{"formula": "WMoO4", "sg": "#8", "case": "2D form, 1L", "xc": "LDA", "E_vac − E_VBM [eV]": 6.89}